Calculated properties

Calculations on the loss of one H atom from adsorbed CH2CHCHC to the Rh(100) surface, leaving CHCHCHC* and H* with rev-vdW-DF2 yield a breaking C-H bond distance at the TS of 1.62 angstrom, a magnitude of the imaginary vibrational wavenumber at the saddle point, slab kept rigid of 789 cm-1, a net charge on the adsorbate at the saddle point (Bader partitioning) of -0.55 e and a ZPE correction to the forward barrier of -0.13 eV.